DD-PBE0 on HSE06 geometries gives a pair made of a Ba atom occupying a Hf lattice site and the Cu interstitial (Ba_{Hf}–Cu_{i}) in monoclinic hafnium dioxide (P2_1/c) (charge +1, spin 1, about C1 symmetry, nucleus: Cu with 4 O at 1.90 to 1.93 Å and 2 Hf at 2.55 to 2.56 Å, part of the defect and with the most spin) (remark: not checked against measurements) a nuclear quadrupole coupling constant e²qQ/h of ⁶³Cu of 16.8 MHz.

r2SCAN on HSE06 geometries predicts that a pair made of a Ge substitutional and the Cu interstitial (Ge_{Si}–Cu_{i}) in diamond cubic elemental silicon (charge 0, spin 1/2, about C2v symmetry, nucleus: Cu with 9 Si at 2.42 to 2.76 Å and 1 Ge at 2.79 Å, part of the defect and with the most spin) (remark: not checked against measurements; probably depends on the cell's size) has a nuclear quadrupole coupling constant e²qQ/h of ⁶³Cu of 1.00 MHz.